{"compound": "NF3 on 1 ML H-capped Si(111) (one H atop each top Si)", "system": "coverage 0.87 per nm², reacted: split into NF2 (on Si) and F (on Si), 1 F-N bond opened", "method": "r²SCAN+rVV10", "remark": "not checked against measurements; other products may be lower", "energy change on reactive adsorption of the gas-phase molecule (negative if exothermic) [eV]": -2.42}
{"compound": "Al(NMe2)3 adsorbed on α-quartz SiO2(0001) with 9.7 geminal silanols per nm²", "system": "coverage 0.70 per nm², reacted: AlC6H20N3 (with H2 from the surface, on O)", "method": "rev-vdW-DF2//r²SCAN+rVV10", "remark": "the same calculation in r2SCAN+rVV10 missed its lab check; counts from the monomer, though the vapour can be largely dimers; other products may be lower", "energy change on reactive adsorption of the gas-phase molecule (negative if exothermic) [eV]": -2.30}